First-principles data

r²SCAN run on Sc4CTe2S [P2/m] finished: λ at the reflectance dip = 660 nm, minimum reflectance of the dip = 31 %